Within DFT (r2SCAN), CaMnBiBr (Pmm2) (remark: not the ground state; doubtful) is found to have a density of states N(E) averaged over approximately EF ± 0.2 eV of 0.051 states/eV per atom and a spin polarization around the Fermi energy of 52.36 %.
Within DFT (PBE), α-Ti (P6_3/mmc) (-1.6% equibiaxial strain in (10-10)) is found to have a density of states N(E) averaged over approximately EF ± 0.2 eV of 1.038 states/eV per atom and a ⟨vF⟩ of 2.667 10⁵ m/s.
Within DFT (PBEsol), V3WC4 (Pm-3m) is found to have a density of states N(E) averaged over approximately EF ± 0.2 eV of 0.533 states/eV per atom.
HfTiN2 (P4/mmm) was studied in DFT (r2SCAN), where its density of states N(E) averaged over approximately EF ± 0.2 eV equals 0.408 states/eV per atom and its ⟨vF⟩ equals 7.378 10⁵ m/s.
FeCo2Pd (P4mm) was studied in DFT (r2SCAN), where its density of states N(E) averaged over approximately EF ± 0.2 eV equals 0.755 states/eV per atom, its ⟨vF⟩ equals 3.517 10⁵ m/s, its spin polarization around the Fermi energy equals -67.35 % and its largest local spin magnetic moment μ_spin equals 3.281 μ_B.
ScInZr2N4 (Cmmm) was studied in DFT (PBEsol), where its density of states N(E) averaged over approximately EF ± 0.2 eV equals 0.237 states/eV per atom.
ZrTiN2 (P4/mmm) was studied in DFT (r2SCAN), where its density of states N(E) averaged over approximately EF ± 0.2 eV equals 0.420 states/eV per atom and its ⟨vF⟩ equals 7.234 10⁵ m/s.
Within PBE+D3, CdMg2Bi2 (P-3m1) is found to have a density of states N(E) averaged over approximately EF ± 0.2 eV of 0.288 states/eV per atom.
IrPt (C2/m) (at 8 gigapascals) was studied in DFT (LDA), where its density of states N(E) averaged over approximately EF ± 0.2 eV equals 1.249 states/eV per atom and its ⟨vF⟩ equals 3.996 10⁵ m/s.
FeB-type YPt (ε_[001] = -2.4%, uniaxial) was studied in DFT (PBEsol), where its density of states N(E) averaged over approximately EF ± 0.2 eV equals 0.554 states/eV per atom, its energy relative to the unstrained structure equals 4.266 meV atom⁻¹ and its stress along the uniaxial loading direction (positive for tension) equals -2.517 GPa.
Pd3Ni5 (Pm) (+2.4% equibiaxial strain in (001)) was studied in AM05, where its density of states N(E) averaged over approximately EF ± 0.2 eV equals 1.994 states/eV per atom, its spin polarization around the Fermi energy equals -80.84 % and its largest local spin magnetic moment μ_spin equals 0.766 μ_B.
AgCuAl (P3m1) (at 6 gigapascals) was studied in LDA (VWN), where its density of states N(E) averaged over approximately EF ± 0.2 eV equals 0.299 states/eV per atom and its ⟨vF⟩ equals 9.277 10⁵ m/s.